DFT results

crystal  symmetry  system  functional  result
CuYO3  No. 57  neutral missing copper atom (V(Cu)), Cu-rich  r2SCAN  defect formation energy 4.07 eV
(100)-oriented CuGeO3 surface  No. 14  top layer a half-occupied layer of O, then a half-occupied layer of Ge, a half-occupied layer of O and O  r2SCAN  moment within spheres of topmost atoms (Cu) 0.65 μB